Computed values

[DFT (LDA)] NiCoO2 (P2/m), (001) in-plane biaxial strain of -2.4%: distance from Co to its farthest first-shell neighbor = 2.096 Å, perpendicular strain ε⊥ along the (001) normal = 2.283 %
[DFT (LDA)] InCo2ZrSc (Cmmm), at a pressure of 2.5 GPa: distance from Co to its farthest first-shell neighbor = 2.768 Å, volume change = -1.703 %
[DFT-PBEsol] CoPt2CrO4 (P-1): distance from Co to its farthest first-shell neighbor = 1.909 Å
[DFT (LDA)] NiCo3Si8 (Cmmm), (001) in-plane biaxial strain of +0.5%: distance from Co to its farthest first-shell neighbor = 2.305 Å, perpendicular strain ε⊥ along the (001) normal = -0.428 %
[DFT-PBEsol] Ni3CoB2 (Fmm2), -2% [001] uniaxial strain: distance from Co to its farthest first-shell neighbor = 2.681 Å, ⟨ε⊥⟩ = 0.616 %
[DFT-PBEsol] NiCoFe (Imm2), -2% [100] uniaxial strain: distance from Co to its farthest first-shell neighbor = 2.495 Å, ⟨ε⊥⟩ = 0.594 %
[DFT-PBE] Sn2NiCo (Pmm2): distance from Co to its farthest first-shell neighbor = 3.051 Å
[DFT (LDA)] CoNiGe2 (Pmc21), -0.5% uniaxial strain along [010]: distance from Co to its farthest first-shell neighbor = 2.802 Å, ⟨ε⊥⟩ = 0.164 %
[DFT-PBE] RuCo5 (P2/m), -1% uniaxial strain along [010]: distance from Co to its farthest first-shell neighbor = 2.575 Å, ⟨ε⊥⟩ = 0.302 %
[DFT-PBE] WCoP (Pnma), (001) in-plane biaxial strain of -2.4%: distance from Co to its farthest first-shell neighbor = 2.321 Å, perpendicular strain ε⊥ along the (001) normal = 2.157 %
[DFT-PBE] cobalt monoboride (Pnma), +2.4% [010] uniaxial strain: distance from Co to its farthest first-shell neighbor = 2.165 Å, ⟨ε⊥⟩ = -0.773 %
[DFT-PBEsol] MoCoGe2 (P2_1), -1% [010] uniaxial strain: distance from Co to its farthest first-shell neighbor = 3.046 Å, ⟨ε⊥⟩ = 0.331 %
[DFT-PBE] PtCoSi2 (Pmc21), +2.4% uniaxial strain along [100]: distance from Co to its farthest first-shell neighbor = 2.887 Å, ⟨ε⊥⟩ = -0.754 %
[DFT-PBE] RuCo2O4 (Imma), +2% [010] uniaxial strain: distance from Co to its farthest first-shell neighbor = 1.968 Å, ⟨ε⊥⟩ = -0.618 %
[DFT-PBEsol] CoGe2 (Cmce): distance from Co to its farthest first-shell neighbor = 2.510 Å
[DFT-PBEsol] CCoTS (Fmm2): distance from Co to its farthest first-shell neighbor = 2.211 Å
[DFT-PBEsol] CoRhRu2 (Pmm2), (001) in-plane biaxial strain of +3%: distance from Co to its farthest first-shell neighbor = 2.745 Å, perpendicular strain ε⊥ along the (001) normal = -1.935 %
[DFT-PBEsol] Co2Ag3Cu (P2/m), at 3 GPa: distance from Co to its farthest first-shell neighbor = 2.798 Å, volume change = -2.028 %
[DFT-PBE] ordered CoGe0.5Si0.5 (P2_1), -0.5% [001] uniaxial strain: distance from Co to its farthest first-shell neighbor = 2.894 Å, ⟨ε⊥⟩ = 0.139 %
[DFT-PBE] WCoSi (Amm2), -1.6% uniaxial strain along [010]: distance from Co to its farthest first-shell neighbor = 2.756 Å, ⟨ε⊥⟩ = 0.381 %
[DFT-PBEsol] CoNi3Si8 (Cmmm), +4.5% uniaxial strain along [010]: distance from Co to its farthest first-shell neighbor = 2.305 Å, ⟨ε⊥⟩ = -1.610 %
[DFT-PBEsol] FeCo (Cmmm), (001) in-plane biaxial strain of -2%: distance from Co to its farthest first-shell neighbor = 2.427 Å, perpendicular strain ε⊥ along the (001) normal = 1.422 %
[DFT-PBEsol] NiCoFe14 (Cmmm): distance from Co to its farthest first-shell neighbor = 2.425 Å
[DFT-PBEsol] RuRhCo2Al4 (Pmm2), +0.5% uniaxial strain along [001]: distance from Co to its farthest first-shell neighbor = 2.923 Å, ⟨ε⊥⟩ = -0.117 %